formula & system & method & remark & result \\
\hline
a free-standing (111) film of 5 cation layers cut from non-polar orthorhombic (Pbcn) Hf0.5Zr0.5O2 & indexed on a 4.9 × 5.7 × 5.2 Å cell, Hf and Zr in alternate planes, with 2 × (O replaced by NH) on each face per 48 Å² cell & r2SCAN+rVV10 & not checked against measurements; it may have no barrier to the lower form; sensitive to the arrangement of H; only metastable & mean bond length of N bound to 3 cations (at the face with the higher vacuum level) 2.08 Å; mean Bader charge of N bound to 3 cations (at the face with the higher vacuum level) -1.71 e; mean bond length of NH2 bound to 2 cations (at the face with the higher vacuum level) 2.27 Å; mean Bader charge of NH2 bound to 2 cations (at the face with the higher vacuum level) -0.63 e; mean bond length of O bound to 2 cations (at the face with the higher vacuum level) 2.00 Å; mean Bader charge of O bound to 2 cations (at the face with the higher vacuum level) -1.29 e \\
freestanding GaN thin film with (0001) orientation and 6 cation layers derived from the wurtzite structure (P63mc) & 2×2 cell (35 Å²), adsorbed ion pairs at 2 per cell, Cl⁻ on the positive face, H⁺ on the negative face & r2SCAN+rVV10 & not checked against measurements & mean bond length of N bound to 3 cations (at the polarization's negative face) 1.86 Å; mean Bader charge of N bound to 3 cations (at the polarization's negative face) -1.56 e; mean bond length of NH bound to 3 cations (at the polarization's negative face) 1.95 Å; mean Bader charge of NH bound to 3 cations (at the polarization's negative face) -1.08 e \\